Simulation summary

| Crystal | Space group | Case | Method | Remark | Result |
|---|---|---|---|---|---|
| β-Ga2O3 | C2/m | P on O's site, on the 4i site with 3 Ga neighbours at a mean 1.87 Å | DFT-r2SCAN | - | closest phosphorus–oxygen distance, charge state +7 1.54 Å; off-center displacement of P (charge state +7) 2.56 Å; off-center displacement of P (charge state +5) 1.71 Å |
| alpha-quartz SiO2 | P3221 | P on O's site | DFT-r2SCAN | this charge state isn't settled | closest phosphorus–oxygen distance, charge state +4 1.73 Å; off-center displacement of P (charge state +4) 1.52 Å |